| compound | case | theory | remark | Y Bader charge [e] | net Bader charge of all ligands [e] | outward movement of the Y atom [Å] | shortest bond length between the Y atom and the surface [Å] | number of unbroken bonds between the Y atom and the surface |
|---|---|---|---|---|---|---|---|---|
| clean bixbyite Y2O3(111) | top Y atom (originally bonded to 5 O) carrying 2 SCH3 (the surface has 2 H on its O atoms), 1.94 nm² supercell | r2SCAN+rVV10 | a state may be metastable | 2.12 | -1.46 | 0.03 | 2.13 | 3 |